First-principles data

Within r2SCAN+rVV10, a free-standing (010) film of 6 cation layers cut from antipolar orthorhombic (Pbca) ZrO2 (indexed on a 10.1 × 5.3 × 5.1 Å cell, at +1.5% biaxial strain, bare) (remark: not checked against measurements; the k-mesh can miss a band edge) is found to have an ionisation energy (mean of both faces) of 8.11 eV, an electron affinity (mean of both faces) of 4.49 eV and a computed band gap (counting any surface states) of 3.6 eV.

a slab model of the orthorhombic Pca21 Hf0.5Zr0.5O2 (110) surface (free-standing, 3 cation layers) (polar axis: c, ordering: alternate Hf and Zr planes, adsorbates: none) was studied in HSE06 on r2SCAN+rVV10 geometries (remark: not checked against measurements; it may have no barrier to the lower form; only metastable; the k-mesh can miss a band edge), where its ionisation energy (face with the higher vacuum level) equals 5.83 eV, its ionisation energy (face with the lower vacuum level) equals 5.80 eV, its electron affinity (face with the higher vacuum level) equals 1.63 eV, its electron affinity (face with the lower vacuum level) equals 1.60 eV and its computed band gap (counting any surface states) equals 4.2 eV.

Within r2SCAN+rVV10, a free-standing (100) film of 8 cation layers cut from polar orthorhombic (Pca21) HfO2 (polar axis c, with 2 × (O replaced by 2 F) on each face per 25 Å² cell) (remark: the same calculation in HSE06 missed its lab check; the k-mesh can miss a band edge) is found to have an ionisation energy (from the bulk band edge, mean of both faces) of 9.46 eV.